First-principles data

r2SCAN on r2SCAN+rVV10 geometries gives a surface Ge atom (bonded to 3 Ge, and to N of the adsorbate; 0.6 Å below the adsorbate-free surface's top heavy atom; one of 2 alike) beside intact adsorbed SiH(NMe2)3 on pristine p(2×2)-reconstructed Ge(100) with buckled dimers (coverage 0.78 per nm²) a Bader effective charge of germanium in the ground state of 0.24 e, a Ge Bader charge (core-hole state, incl. hole charge) of 0.02 e and a full span of initial-state Ge 3d5/2 XPS shifts within the set of like atoms (highest − lowest) of 0.12 eV.